compound  space group  system  theory  remark  a_iso(⁸⁷Sr) [MHz]  ⁸⁷Sr anisotropic hyperfine coupling b (A∥ = a + 2b) [MHz]
tetragonal SrTiO3  I4/mcm  vacancy of Sr, charge -1, spin 1/2, about C1 symmetry, nucleus: Sr with 12 O at 2.63 to 2.88 Å, 2.78 Å from the atom with the most spin  DD-PBE0 on HSE06 geometries  this charge is never the stable one; some of the distortion may be the host's own; the isotropic part lacks core polarization  1.13  -0.04